Simulation summary

Calculations on Mn substituting for Ge in beta-MoGe2 (space group I4/mmm) (5.56% Mn) with PBEsol yield a lattice parameter a of 3.288 Å, a lattice constant c of 8.224 Å, a ⟨d⟩ from the doped site to its 10 NNs of 2.692 Å and a change in average atomic volume of -0.089 %. Calculations on cesium-site potassium (K_Cs) in Zn2Mg2CsAs3 (space group P-4m2) (1 in 4) with r²SCAN yield a lattice parameter a of 4.296 Å, a lattice constant c of 10.66 Å, a ⟨d⟩ from the doped site to its 20 NNs of 4.080 Å and a change in average atomic volume of -1.362 %.